First-principles data

Formula & System & Functional & Remark & Result \\
\hline
ZrO$_2$ in the tetragonal P42/nmc structure with La replacing 12.5% of the cations, charge-balanced by vacancies on 3.12% of the O sites & epitaxially strained to the (001) plane of the polar phase at -2% biaxial strain, in its own lowest-energy orientation, single Zr$_{28}$La$_4$O$_{62}$ SQS & r2SCAN+rVV10 & the tetragonal cell is distorted, and is tetragonal only on average & effective coordination number of La 7.5; mean bond length of La 2.423 Å; effective coordination number of Zr 6.7; mean bond length of Zr 2.149 Å; effective coordination number of O 3.4; mean bond length of O 2.164 Å \\
tetragonal (P42/nmc) ZrO$_2$ co-doped with La on 3.12% and Al on 3.12% of the cation sites, with compensating vacancies on 1.56% of the O sites & zero external stress, random alloy modelled by one Zr$_{30}$LaAlO$_{63}$ SQS & r2SCAN+rVV10 & - & effective coordination number of La 7.7; mean bond length of La 2.444 Å; effective coordination number of Zr 6.6; mean bond length of Zr 2.149 Å; effective coordination number of Al 4.0; mean bond length of Al 1.818 Å \\
monoclinic ZrO$_2$ (P21/c) alloyed with La and Nb at 6.25% and 6.25% of the metal sites, respectively & epitaxially strained to the (001) plane of the polar phase at 0% biaxial strain, in its own lowest-energy orientation, single Zr$_{28}$La$_2$Nb$_2$O$_{64}$ SQS & r2SCAN+rVV10 & - & effective coordination number of La 6.7; mean bond length of La 2.355 Å; effective coordination number of Zr 6.7; mean bond length of Zr 2.143 Å; effective coordination number of Nb 6.3; mean bond length of Nb 2.043 Å \\
antipolar ZrO$_2$ (orthorhombic, Pbca, No. 61) with cation-site occupancies of 3.12% La and 3.12% Ga and a compensating O-site vacancy fraction of 1.56% & zero external stress, random alloy modelled by one Zr$_{30}$LaGaO$_{63}$ SQS & r2SCAN+rVV10 & - & effective coordination number of La 6.5; mean bond length of La 2.428 Å; effective coordination number of Zr 6.7; mean bond length of Zr 2.145 Å; effective coordination number of Ga 5.6; mean bond length of Ga 2.018 Å \\
monoclinic (P21/c) Hf0.5Zr0.5O2 with La on 12.5% of the cation sites and Nb on 12.5% of the cation sites & stress-free, one quasi-random Hf12Zr12La4Nb4O64 cell & r2SCAN+rVV10 & - & effective coordination number of La 6.5; mean bond length of La 2.352 Å; effective coordination number of Hf 6.5; mean bond length of Hf 2.130 Å; effective coordination number of Zr 6.5; mean bond length of Zr 2.141 Å \\
polar orthorhombic (Pca21) ZrO$_2$ with La on 3.12% of the cation sites and Nb on 3.12% of the cation sites & zero external stress, random alloy modelled by one Zr$_{30}$LaNbO$_{64}$ SQS & r2SCAN+rVV10 & - & effective coordination number of La 6.8; mean bond length of La 2.369 Å; effective coordination number of Zr 6.7; mean bond length of Zr 2.147 Å; effective coordination number of Nb 6.4; mean bond length of Nb 2.044 Å \\
HfO$_2$:La (Pca2₁, 6.25% cation-site substitution, 1.56% of O sites vacant for charge balance) & (111) film, ε$_{xx}$ = ε$_{yy}$ = +2%, single SQS cell (Hf$_{30}$La$_2$O$_{63}$) & r2SCAN+rVV10 & - & effective coordination number of La 6.5; mean bond length of La 2.406 Å; effective coordination number of Hf 6.5; mean bond length of Hf 2.137 Å; effective coordination number of O 3.3; mean bond length of O 2.144 Å \\
lanthanum and tantalum co-doped Hf$_{0.5}$Zr$_{0.5}$O$_2$, antipolar orthorhombic phase (Pbca), at 6.25% and 6.25% of cation sites, respectively & zero external stress, random alloy modelled by one Hf$_{14}$Zr$_{14}$La$_2$Ta$_2$O$_{64}$ SQS & r2SCAN+rVV10 & - & effective coordination number of La 6.9; mean bond length of La 2.374 Å; effective coordination number of Hf 6.8; mean bond length of Hf 2.137 Å; effective coordination number of Zr 6.8; mean bond length of Zr 2.150 Å \\